Calculated properties

Crystal; Symmetry; System; Theory; Remark; Substitution energy E_sub [eV]
CaGe2O5; P-1; Ti substituting for Ge (site 2 of 3), 1 in 12; DFT-HSE06; -; -4.73
trigonal HfCuSn; P31m; point defect Li_Cu, 1 in 9; DFT-r2SCAN; -; -0.47
triclinic SrPt2In2; P-1; point defect Al_In (4-fold site), 1 in 12; DFT-HSE06; doubtful: it includes the strain energy of another functional's geometry; -0.44
tetragonal TiNbMo6; P4/mmm; point defect Mn_Mo (site 2 of 3), 1 in 24; DFT-r2SCAN; -; 1.11
trigonal BaYP2O8; P-3m1; point defect S_P, 1 in 6; DFT-PBEsol; -; 0.96
triclinic Cu2ZnSnSSe3; P1; point defect In_Sn, 1 in 4; MACE-MPA-0+D3(BJ) (machine-learned potential); -; -0.31
tetragonal CuIn2PSe2; I-4m2; point defect Cd_Cu, 1 in 5; N12; -; 0.22
SrYCuS3; Cmcm; Sc substituting for Y, 1 in 6; DFT-PBEsol; -; 0.48
Nb4Al3; Cmmm; Sn substituting for Al, 1 in 12; DFT-HSE06; -; 1.09
triclinic Cd3Hg3S5Se; P1; point defect Al_Hg (site 1 of 3), 1 in 9; DFT-PBEsol; -; -1.62
tetragonal Sr8Sb5Te; I-4; point defect Bi_Sb (site 1 of 2), 1 in 10; DFT-r2SCAN; -; 0.34
monoclinic CaMoSiO5; C2/c; point defect In_Si, 1 in 4; DFT-HSE06; -; 5.10
1T-ZrTe2; P-3m1; Pt substituting for Zr, 1 in 9; vdW-DF3-opt2; -; 2.73
orthorhombic LaCuO3; Ama2; point defect Hf_La, 1 in 6; DFT-r2SCAN; doubtful: it includes the strain energy of another functional's geometry; -0.74
tetragonal VPt14Zn; P4/mmm; point defect Ni_Pt (site 1 of 5), 1 in 28; PET-OMat-S (machine-learned potential); -; -0.27
D03 Fe3Al; -; point defect Mg_Al, 1 in 8; DFT-r2SCAN; doubtful; 1.56